Cr3Mo3Ge2 (space group R32) was studied in OFR2 (remark: doubtful: it includes the strain energy of another functional's geometry), where its energy of mixing from Cr3Ge and Mo3Ge in the Pm-3n structure equals 44.02 meV/atom.